First-principles data

Crystal  Symmetry  Method  Mean atomic volume [Å³/atom]
InCdVBr6  P312  HISS  29